Compound	Space group	Functional	Magnetic moment [μB per atom]
AlCrO3	C2/m, no. 12	r2SCAN+U	0.00
LuNi	Cmcm, no. 63	DFT (r2SCAN)	0.00
La2O2(SO4) (lanthanum oxysulfate)	C2/c, no. 15	PBE0	0.00
RbRuO3	Pm-3m, no. 221	DFT (r2SCAN)	0.00
V2Ru4GaAs	P4/mmm	DFT (r2SCAN)	0.25
rock-salt TiC	Fm-3m	r2SCAN+rVV10	0.00
Co4AlSi2P	P1, no. 1	DFT (PBE)	0.00
HfSiTe	P4/nmm	DFT (PBE)	0.00
PbMg2F6	C2/m, no. 12	hybrid DFT (HSE06)	0.00
Tl2CoCl4	Pnma	r2SCAN+U+rVV10	0.00
Sr4CaPtCd2	Fmmm, no. 69	DFT (r2SCAN)	0.01
ThSb2 (thorium diantimonide)	P4/nmm, no. 129	DFT (PBE)	0.00
CdFeO3	P-1, no. 2	r2SCAN+U	0.00
BaMnP2	Imm2, no. 44	DFT (r2SCAN)	0.00
MgHg3Se4	R3m	r2SCAN+rVV10	0.00
Li9Ir5Ga4	P-3m1, no. 164	DFT (r2SCAN)	0.00
TlAgS	Pnma, no. 62	DFT (PBE)	0.00
Ba5Mn2Sn2Te3	I4/mmm, no. 139	DFT (r2SCAN)	0.00
LuOCl	Amm2	DFT (r2SCAN)	0.00
RbZn3Sb3	Pm-3n, no. 223	r2SCAN+rVV10	0.00
BAs	P63mc	DFT (r2SCAN)	0.00
LiAg2SbS3	Cc, no. 9	r2SCAN+rVV10	0.00
Na2CoN	P4/mmm, no. 123	DFT (r2SCAN)	0.00
LiCr2F6	Pc, no. 7	DFT (r2SCAN)	0.78